DFT-HSE06 run on zircon (ZrSiO4), vacancy–F defect pair (VO–FO), charge -2, spin 1/2, about Cs symmetry, nucleus: F with 2 Zr at 2.08 to 2.26 Å, part of the defect, 4.32 Å from the atom with the most spin (remark: in a test radical the isotropic part was over 25% off the all-electron value) finished: smallest-magnitude principal value of the ¹⁹F hyperfine tensor = -32.8 MHz, principal fluorine-19 hyperfine coupling of intermediate magnitude = -36.0 MHz, largest-magnitude ¹⁹F HFC tensor principal component = -46.0 MHz, core-polarisation correction to a_iso(¹⁹F) = 1.61 MHz
DFT-r2SCAN run on non-crystalline Ga-Zn oxide of metal composition Ga:Zn = 5:1, O atom (bonded to 2 Ga and 1 Zn; 3.45 Å from the defect) at an O vacancy holding one H (charge +1; as H on metal; the missing O was bonded to 2 Ga and 1 Zn; nearest metals Ga at 1.8 Å, Ga at 2.2 Å, Zn at 2.4 Å, Ga at 2.9 Å and Ga at 3.1 Å) (remark: such values missed their lab check; a learned potential made the glass) finished: C_Q (e²qQ/h) of ¹⁷O = -5.37 MHz, EFG tensor asymmetry = 0.76
DD-PBE0 on r2SCAN geometries run on interstitially incorporated Au in amorphous Al2O3, charge state +1, averaged over cells (remark: not checked against measurements; a learned potential made the glass; a lower path may be missing) finished: effective migration barrier over 10 Å, measured from the lowest site = 3.15 eV
DFT-HSE06 run on hafnon (HfSiO4), interstitial W atom (W_i) (remark: a lower state may be missing; spin-orbit coupling matters here, and is left out; less sure for a partly filled d or f shell; a charge may not be stable; the host's gap may be too narrow; this method missed its lab check) finished: (4+/5+) CTL above the VBM = 2.52 eV, (4+/5+) CTL below the CBM = 4.72 eV, (3+/4+) CTL above the VBM = 2.75 eV, (3+/4+) CTL below the CBM = 4.49 eV
DFT-r2SCAN run on non-crystalline Ga-Zn oxide of metal composition Ga:Zn = 2:1, Ga atom (bonded to 4 O; 2.43 Å from the defect) at interstitial H (charge +1; as a hydroxyl; nearest metals Ga at 2.4 Å, Zn at 2.5 Å, Zn at 2.6 Å, Ga at 2.8 Å and Ga at 3.1 Å) (remark: such values missed their lab check; a learned potential made the glass) finished: ⁷¹Ga C_Q = -18.4 MHz, EFG tensor asymmetry = 0.46
RPBE on r2SCAN geometries run on RuAl in Pm-3m, Nb migration by the vacancy mechanism, on Al's site, paired with a vacancy of Al (remark: the same calculation in r2SCAN missed its lab check; the vacancy wasn't relaxed in its final electronic state) finished: Q at fixed vacancy concentration = 3.44 eV
r2SCAN ΔSCF on r2SCAN+rVV10 geometries run on clean Rh(111), N atom (in C2H6N; bonded to 2 C, and to 2 Rh of the surface) of the adsorbed product of the step SiMe3(NMe2) → SiMe3* + NMe2*, coverage 1.01 × 10¹⁴ cm⁻² (remark: its lab check passed, but had no case like this; the product may have lower forms) finished: BE(N 1s) relative to the Fermi edge with single-line experimental calibration = 398.39 eV
rev-vdW-DF2 run on clean Mo(110), band of the wag of H bonded to Mo and Si (mixed with the motion of the slab's own bonds; one mode per cell) at the reacting site after the step Si2H6 → SiH3* + SiH3*, cell covering 1.1 square nanometres (remark: not checked against measurements; the product may have lower forms) finished: infrared band strength per cell for out-of-plane polarisation = 1.1 km/mol
r2SCAN+rVV10 with HSE06 band edges run on 2H-MoSe2 in P63/mmc, interstitial Fe (remark: a lower state may be missing; such peaks were too low in GaN) finished: emission peak energy for radiative hole capture in charge state 0 = 0.81 eV
PBEsol + non-self-consistent spin-orbit coupling on rescaled r2SCAN geometries run on Ta2Si in I4/mcm, isolated [001] wire in vacuum, 0.98 nm in diameter,, longitudinal transport at 300 K, one 24-atom Ta16Si8 unit per period (remark: not checked against measurements; partly reconstructed from the ideal cut; functionals differ widely on its moments; run without spin, though it may be magnetic) finished: ballistic conductance G with a rigid -0.2 eV shift of the Fermi level = 2.64 G₀, ballistic conductance G with a rigid -0.1 eV shift of the Fermi level = 1.61 G₀, ballistic conductance G with a rigid +0.1 eV shift of the Fermi level = 2.17 G₀, ballistic conductance G with a rigid +0.2 eV shift of the Fermi level = 1.99 G₀
TASK on r2SCAN geometries run on α-Ga2O3 (R-3c) doped with Mo on 1.56% of the Ga sites (6.5×10²⁰ cm⁻³), periodic charge-neutral doping, pristine r2SCAN lattice constants, SOC not included (remark: not checked against measurements) finished: conduction band velocity normalized to the undoped band's at the level one electron per dopant would reach (corrected for the dopant array's band folding) = 0.99, Bloch spectral weight of the unfolded CB where EF would lie if each dopant donated one electron = 98 %, contribution of molybdenum orbitals to the conduction band at the hypothetical Fermi surface for one electron per dopant = 0.3 %, projected weight of the undoped conduction band on the atom to be replaced, at the level one electron per dopant would reach = 0.9 %
HSE06 on r2SCAN geometries run on amorphous Ga-Zn oxide (Ga:Zn = 1:5), O atom (bonded to 4 Zn; 3.23 Å from the defect) at an O vacancy (charge 0; the missing O was bonded to 1 Ga and 3 Zn; nearest metals Ga at 1.5 Å, Zn at 1.6 Å, Zn at 2.7 Å, Zn at 2.8 Å and Zn at 3.1 Å) (remark: such values missed their lab check; a learned potential made the glass) finished: C_Q (e²qQ/h) of ¹⁷O = -1.77 MHz